{"formula": "MgSn2O5", "sg": "Cmcm", "case": "ion: Cu, by: interstitial, directions: 1", "xc": "HSE06 (on a learned potential's structures, which DFT didn't relax again where its forces were small, with any size correction from that potential's own relaxations, and in HSE06's lattice)", "copper interstitial migration energy along the most favorable pathway (HSE06) [eV]": 1.34}